DFT results

* clean TiN (100) facet, reaction benzaldehyde → C7H5O* + H* (by C-H scission, with the H going to the surface's N), 1.16 nm² of surface per supercell: r2SCAN+rVV10 bond distance of the new H-N bond in the final state 1.05 Å